DFT results

## Ca-Au-Cu compound CaAuCu [#44]
DFT-PBEsol results
compression modulus: 76 GPa